crystal, space group, system, theory, remark, result, expt.
Co6FePd, No. 25, -, MACE-MPA-0 (machine-learned potential), -, arithmetic mean of the Voigt and Reuss shear moduli 78.92 GPa; E_Hill 206.1 GPa; polycrystalline Poisson's ratio ν (Hill average) 0.306; polycrystalline longitudinal elastic wave velocity vl 5.565 km/s; aggregate shear-wave velocity VS 2.942 km/s; Debye temperature from elastic constants 430.8 K, -
CrCsTe2, No. 160, -0.5% biaxial strain in the (0001) plane, DFT (PBEsol), -, conduction-band effective mass 0.33 mₑ, -
B20 chromium monogermanide, -, +0.75% uniaxial strain along [111], N12, -, magnetic moment 0.35 μ_B/atom, -
Se2SnZn, -, "two-dimensional (2D) nanosheet, +3.6% biaxial strain in its plane", HSE06@PBE, -, theoretical energy gap 1.45 eV, -
Hf2SSe5W, No. 8, on the lattice of VHf2SSe5, r²SCAN+D3(BJ), -, density of states N(E) averaged over approximately EF ± 0.2 eV 0.502 states/eV per atom, -
HfSe, No. 194, on the lattice of TiSe, hybrid DFT (HSE06), -, density of states N(E) averaged over approximately EF ± 0.2 eV 0.251 states/eV per atom; ⟨vF⟩ 5.709 10⁵ m/s, -
CdGeO2, No. 8, -, r²SCAN+rVV10, -, conduction-band effective mass 0.46 mₑ, -
Cd2HgMg3Te6, No. 8, -, DFT (r2SCAN), -, ΔHf -0.74 eV/atom, -
Mg2TlAl2, P2/m, -, HSEsol+SOC, doubtful, density of states N(E) averaged over approximately EF ± 0.2 eV 0.330 states/eV per atom, -
CuLa3, No. 44, -, PET-OMat-S (machine-learned potential), -, ΔHf -0.03 eV/atom, -
FrNaRbSb, No. 164, -, PET-MAD-S 1.6+D3(BJ) (machine-learned potential), -, C44 8.84 GPa; polycrystalline Poisson's ratio ν (Hill average) 0.252; polycrystalline longitudinal elastic wave velocity vl 2.360 km/s; aggregate shear-wave velocity VS 1.359 km/s; Debye temperature from elastic constants 128.1 K, -
C16H22Br6F2N2Si, No. 2, -, HSE06+D3, -, theoretical energy gap 3.64 eV, -
LaPS, No. 62, -, DFT (r2SCAN), -, mean atomic volume 23.3 Å3/atom, -
Mo2SiSn, No. 160, -, PET-OMat-S (machine-learned potential), -, ΔHf 0.19 eV/atom, -
Pd2Pt6Si, No. 71, -, DFT (PBEsol), -, mean atomic volume 14.6 Å3/atom, -
Nb8Ag, I4/mmm, -, r²SCAN+D3(BJ)-ATM, -, mean atomic volume 17.8 Å3/atom, -
GaInO3, No. 169, -3% uniaxial strain along [0001], hybrid DFT (HSE06), -, theoretical lowest direct bandgap 3.664 eV; strain energy 3.667 meV atom⁻¹; uniaxial stress σ (positive in tension) -2.452 GPa, "unstrained GaInO3 (β-Ga2O3 type, C2/m): band gap = 3.3 eV (approximate)"
BaSrScTiO6, F-43m, -, hybrid DFT (HSE06), -, ΔHf -3.01 eV/atom, -
bilayer strontium ruthenate, No. 139, -, EV93, -, magnetic moment 0.34 μ_B/atom, -
InSb3Te6, No. 166, R-3m order with 0% unlike pairs, N12, -, density of states N(E) averaged over approximately EF ± 0.4 eV 0.259 states/eV per atom, -
C4F2InO2, No. 2, -, rMS-RPBEl, -, theoretical energy gap 1.58 eV, -
Co3Ni2RuTa2, No. 65, -, DFT (PBEsol), -, density of states N(E) averaged over approximately EF ± 0.2 eV 0.764 states/eV per atom; spin polarisation in the vicinity of the Fermi level -16.89 %; arithmetic mean of the Voigt and Reuss shear moduli 132.2 GPa; E_Hill 339.2 GPa; highest spin magnetic moment among all atomic sites 0.572 μ_B; polycrystalline Poisson's ratio ν (Hill average) 0.283, -
SiN2, Pa-3, "+2.4% uniaxial strain along [001], other dimensions held", DFT (r2SCAN), -, theoretical energy gap 5.56 eV, -
Au2Cu3, No. 166, -, DFT (PBEsol), -, ΔHf 0.04 eV/atom, -